Simulation summary

amorphous phase of InGaZnO₄ (270 K/ps quench), O atom (neighbours Ga at 1.86 Å (which has 4 O), Zn at 1.95 Å (4 O), In at 2.09 Å (4 O)), defect-free, quenched sample 2, 1 eV broadening, energy scale calibrated to ZnO's measured peak
functional: r²SCAN with half a core hole
remark: not checked against measurements; a learned potential made the glass
peak cross-section of the O K-edge absorption (the only peak): 1.64 Mb

amorphous In2O3, O atom (neighbours In at 2.07 Å (which has 5 O), In at 2.08 Å (6 O), In at 2.10 Å (5 O); 2.94 Å from the defect) at an O vacancy (charge +2; the missing O was bonded to 3 In; nearest metals In at 2.4 Å, In at 2.6 Å, In at 2.8 Å, In at 3.8 Å and In at 3.9 Å), 1 eV broadening, energy scale calibrated to ZnO's measured peak
functional: r²SCAN with a full core hole
remark: not checked against measurements; a learned potential made the glass
peak cross-section of the O K-edge absorption (1st of 3 peaks): 0.86 Mb
peak cross-section of the O K-edge absorption (2nd of 3 peaks): 0.67 Mb
peak cross-section of the O K-edge absorption (3rd of 3 peaks): 0.64 Mb

amorphous indium gallium oxide with an atomic In:Ga ratio of 1:1, O atom (of a hydroxyl; neighbours Ga at 1.86 Å (which has 4 O), In at 2.14 Å (5 O); H at 1.038 Å; 1.04 Å from the defect) at interstitial H (charge +1; as a hydroxyl; nearest metals Ga at 2.4 Å, In at 2.7 Å, Ga at 2.8 Å, In at 2.9 Å and In at 3.1 Å), 1 eV broadening, energy scale calibrated to ZnO's measured peak
functional: r²SCAN with half a core hole
remark: not checked against measurements; a learned potential made the glass; includes a lasting rearrangement of the glass
peak cross-section of the O K-edge absorption (1st of 2 peaks): 0.83 Mb
peak cross-section of the O K-edge absorption (2nd of 2 peaks): 1.50 Mb

amorphous indium zinc oxide with an atomic In:Zn ratio of 1:3, O atom (neighbours Zn at 1.93 Å (which has 4 O), Zn at 1.98 Å (4 O), Zn at 2.00 Å (5 O), Zn at 2.18 Å (5 O)), defect-free, quenched sample 2, 1 eV broadening, energy scale calibrated to ZnO's measured peak
functional: r²SCAN with half a core hole
remark: not checked against measurements; a learned potential made the glass
peak cross-section of the O K-edge absorption (1st of 2 peaks): 0.93 Mb
peak cross-section of the O K-edge absorption (2nd of 2 peaks): 1.18 Mb

amorphous multicomponent oxide with In, Ga and Zn cations in a mole ratio of 3:1:1, O atom (neighbours Zn at 1.89 Å (which has 3 O), Zn at 1.97 Å (4 O), Zn at 2.04 Å (4 O), Zn at 2.12 Å (4 O); 3.14 Å from the defect) at an O vacancy (charge +2; the missing O was bonded to 1 In and 3 Zn; nearest metals Zn at 2.2 Å, Zn at 2.6 Å, In at 2.7 Å, Zn at 2.7 Å and Zn at 3.3 Å), 1 eV broadening, energy scale calibrated to ZnO's measured peak
functional: LAK with a full core hole on r²SCAN geometries
remark: not checked against measurements; a learned potential made the glass
peak cross-section of the O K-edge absorption (the only peak): 1.21 Mb

amorphous multicomponent oxide with In, Ga and Zn cations in a mole ratio of 4:2:3, O atom (neighbours Ga at 1.82 Å (which has 4 O), Zn at 1.99 Å (5 O), In at 2.08 Å (6 O); 3.38 Å from the defect) at an O vacancy (charge 0; the missing O was bonded to 1 In and 2 Ga; nearest metals Ga at 1.5 Å, In at 1.7 Å, Ga at 2.9 Å, In at 3.0 Å and Zn at 3.2 Å), 1 eV broadening, energy scale calibrated to ZnO's measured peak
functional: r²SCAN with half a core hole
remark: not checked against measurements; a learned potential made the glass
peak cross-section of the O K-edge absorption (1st of 3 peaks): 0.91 Mb
peak cross-section of the O K-edge absorption (2nd of 3 peaks): 0.90 Mb
peak cross-section of the O K-edge absorption (3rd of 3 peaks): 0.92 Mb

amorphous multicomponent oxide with In, Ga and Zn cations in a mole ratio of 1:3:6, O atom (neighbours Ga at 1.86 Å (which has 4 O), Zn at 1.92 Å (3 O), Zn at 2.13 Å (4 O), In at 2.29 Å (6 O); 2.5 Å from the defect) at an O vacancy (charge +2; the missing O was bonded to 1 Ga and 3 Zn; nearest metals Zn at 2.2 Å, Ga at 2.5 Å, Zn at 2.6 Å, Zn at 2.7 Å and Zn at 3.4 Å), 1 eV broadening, energy scale calibrated to ZnO's measured peak
functional: r²SCAN with a full core hole
remark: not checked against measurements; a learned potential made the glass
peak cross-section of the O K-edge absorption (1st of 3 peaks): 1.37 Mb
peak cross-section of the O K-edge absorption (2nd of 3 peaks): 0.68 Mb
peak cross-section of the O K-edge absorption (3rd of 3 peaks): 0.49 Mb

amorphous multicomponent oxide with In, Ga and Zn cations in a mole ratio of 1:2:1, O atom (neighbours Zn at 1.89 Å (which has 4 O), Ga at 1.90 Å (5 O), In at 2.26 Å (6 O), In at 2.29 Å (6 O)), defect-free, quenched sample 2, rearranged to a lower form, 1 eV broadening, energy scale calibrated to ZnO's measured peak
functional: r²SCAN with a full core hole
remark: not checked against measurements; a learned potential made the glass
peak cross-section of the O K-edge absorption (1st of 4 peaks): 1.00 Mb
peak cross-section of the O K-edge absorption (2nd of 4 peaks): 0.70 Mb
peak cross-section of the O K-edge absorption (3rd of 4 peaks): 0.64 Mb
peak cross-section of the O K-edge absorption (4th of 4 peaks): 0.48 Mb

amorphous multicomponent oxide with In, Ga and Zn cations in a mole ratio of 5:1:6, O atom (neighbours In at 2.06 Å (which has 4 O), Zn at 2.10 Å (4 O), In at 2.19 Å (6 O), In at 2.32 Å (5 O)), defect-free, quenched sample 4, 1 eV broadening, energy scale calibrated to ZnO's measured peak
functional: LAK with a full core hole on r²SCAN geometries
remark: not checked against measurements; a learned potential made the glass
peak cross-section of the O K-edge absorption (1st of 2 peaks): 0.80 Mb
peak cross-section of the O K-edge absorption (2nd of 2 peaks): 0.80 Mb

amorphous In-Ga-Zn oxide (In:Ga:Zn = 1:3:2), O atom (neighbours Ga at 1.92 Å (which has 4 O), Ga at 1.93 Å (4 O), In at 2.14 Å (5 O); 2.51 Å from the defect) at an O vacancy (charge +2; the missing O was bonded to 1 In and 3 Ga; nearest metals Ga at 2.2 Å, In at 2.3 Å, Ga at 2.5 Å, Ga at 2.6 Å and Ga at 3.0 Å), 1 eV broadening, energy scale calibrated to ZnO's measured peak
functional: LAK with a full core hole on r²SCAN geometries
remark: not checked against measurements; a learned potential made the glass
peak cross-section of the O K-edge absorption (1st of 4 peaks): 1.24 Mb
peak cross-section of the O K-edge absorption (2nd of 4 peaks): 0.72 Mb
peak cross-section of the O K-edge absorption (3rd of 4 peaks): 0.40 Mb
peak cross-section of the O K-edge absorption (4th of 4 peaks): 0.40 Mb

amorphous Ga₂O₃, O atom (neighbours Ga at 1.87 Å (which has 4 O), Ga at 1.91 Å (4 O), Ga at 1.93 Å (5 O); 2.3 Å from the defect) at an O vacancy (charge +2; the missing O was bonded to 3 Ga; nearest metals Ga at 2.0 Å, Ga at 2.1 Å, Ga at 2.7 Å, Ga at 3.0 Å and Ga at 3.0 Å), 1 eV broadening, energy scale calibrated to ZnO's measured peak
functional: LAK with a full core hole on r²SCAN geometries
remark: not checked against measurements; a learned potential made the glass
peak cross-section of the O K-edge absorption (1st of 3 peaks): 1.57 Mb
peak cross-section of the O K-edge absorption (2nd of 3 peaks): 0.99 Mb
peak cross-section of the O K-edge absorption (3rd of 3 peaks): 0.43 Mb

amorphous indium zinc oxide with an atomic In:Zn ratio of 1:1, O atom (neighbours Zn at 1.92 Å (which has 4 O), Zn at 1.92 Å (4 O), In at 2.24 Å (5 O), In at 2.44 Å (6 O)), defect-free, quenched sample 2, 1 eV broadening, energy scale calibrated to ZnO's measured peak
functional: r²SCAN with half a core hole
remark: not checked against measurements; a learned potential made the glass
peak cross-section of the O K-edge absorption (1st of 2 peaks): 1.09 Mb
peak cross-section of the O K-edge absorption (2nd of 2 peaks): 0.52 Mb

amorphous multicomponent oxide with In, Ga and Zn cations in a mole ratio of 2:1:2, O atom (neighbours In at 2.09 Å (which has 5 O), In at 2.15 Å (6 O), In at 2.24 Å (6 O)), defect-free, quenched sample 3, 1 eV broadening, energy scale calibrated to ZnO's measured peak
functional: r²SCAN with half a core hole
remark: not checked against measurements; a learned potential made the glass
peak cross-section of the O K-edge absorption (1st of 2 peaks): 0.74 Mb
peak cross-section of the O K-edge absorption (2nd of 2 peaks): 1.27 Mb

amorphous multicomponent oxide with In, Ga and Zn cations in a mole ratio of 10:1:1, O atom (neighbours In at 2.15 Å (which has 3 O), In at 2.17 Å (5 O), In at 2.19 Å (5 O), In at 2.37 Å (6 O); 2.45 Å from the defect) at an O vacancy (charge 0; the missing O was bonded to 3 In; nearest metals In at 1.5 Å, In at 1.9 Å, In at 2.6 Å, In at 3.0 Å and In at 3.5 Å), 1 eV broadening, energy scale calibrated to ZnO's measured peak
functional: LAK with a full core hole on r²SCAN geometries
remark: not checked against measurements; a learned potential made the glass
peak cross-section of the O K-edge absorption (1st of 2 peaks): 1.04 Mb
peak cross-section of the O K-edge absorption (2nd of 2 peaks): 0.61 Mb

amorphous In-Ga-Zn oxide (In:Ga:Zn = 1:1:4), O atom (neighbours Ga at 1.84 Å (which has 3 O), Zn at 1.96 Å (4 O), In at 2.07 Å (6 O); 3.0 Å from the defect) at an O vacancy (charge 0; the missing O was bonded to 1 Ga and 2 Zn; nearest metals Zn at 1.5 Å, Ga at 1.6 Å, Zn at 1.8 Å, Zn at 3.4 Å and In at 3.6 Å), 1 eV broadening, energy scale calibrated to ZnO's measured peak
functional: r²SCAN with a full core hole
remark: not checked against measurements; a learned potential made the glass
peak cross-section of the O K-edge absorption (1st of 3 peaks): 0.73 Mb
peak cross-section of the O K-edge absorption (2nd of 3 peaks): 0.90 Mb
peak cross-section of the O K-edge absorption (3rd of 3 peaks): 0.45 Mb

amorphous indium gallium oxide with an atomic In:Ga ratio of 3:1, O atom (neighbours Ga at 1.82 Å (which has 4 O), In at 2.14 Å (5 O), In at 2.19 Å (5 O)), defect-free, quenched sample 3, 1 eV broadening, energy scale calibrated to ZnO's measured peak
functional: LAK with a full core hole on r²SCAN geometries
remark: not checked against measurements; a learned potential made the glass
peak cross-section of the O K-edge absorption (1st of 3 peaks): 1.13 Mb
peak cross-section of the O K-edge absorption (2nd of 3 peaks): 0.74 Mb
peak cross-section of the O K-edge absorption (3rd of 3 peaks): 0.57 Mb

amorphous multicomponent oxide with In, Ga and Zn cations in a mole ratio of 5:1:3, O atom (of a hydroxyl; neighbours In at 2.21 Å (which has 6 O), In at 2.33 Å (6 O), In at 2.44 Å (5 O); H at 1.005 Å; 1.01 Å from the defect) at interstitial H (charge +1; as a hydroxyl; nearest metals In at 2.5 Å, In at 2.6 Å, In at 2.7 Å, In at 2.7 Å and In at 3.0 Å), 1 eV broadening, energy scale calibrated to ZnO's measured peak
functional: r²SCAN with half a core hole
remark: not checked against measurements; a learned potential made the glass
peak cross-section of the O K-edge absorption (1st of 2 peaks): 0.99 Mb
peak cross-section of the O K-edge absorption (2nd of 2 peaks): 1.41 Mb